First-principles data

Ru4Al3Ge (Pmmm, #47) by DFT (PBEsol) -> bulk modulus 227 GPa
MoCo4 (I4/m, #87) by MACE-MPA-0 (machine-learned potential) -> lowest Γ-point phonon frequency excluding acoustic modes (imaginary reported as negative) 125.0 cm⁻¹
TaRhPdAg (Pmmm) by DFT (PBEsol) -> atomic volume 15 Å³ per atom
YNiB2 (Amm2, #38), at p = 6 GPa by OFR2 -> atomic volume 13 Å³ per atom
In4GaPAs4 (Imm2), -2.4% uniaxial strain along [010] by BEEF-vdW -> atomic volume 28 Å³ per atom
Ti3Si2 (P4/mbm, #127) by DFT (PBEsol) -> ρph(300 K) in the ab plane 38.22 μΩ·cm, c-axis resistivity due to electron-phonon scattering at 300 K 20.50 μΩ·cm, electron-phonon coupling parameter 0.317, electron mean free path (EMFP) at 300 K 4.309 nm
Sr2N2Cl (C2/c), on the lattice of Ba2N2Cl by r2SCAN meta-GGA -> theoretical band gap 0.0 eV
Ga3P2Sb (I-4m2) by DFT (PBEsol) -> lowest Γ-point phonon frequency excluding acoustic modes (imaginary reported as negative) 60.51 cm⁻¹, κl,avg (300 K) 22.59 W/(m K), lattice contribution to the thermal conductivity normal to the c axis at 300 K 25.96 W/(m K), orientation-averaged phonon thermal conductivity at 300 K for isotopically pure material 23.43 W/(m K)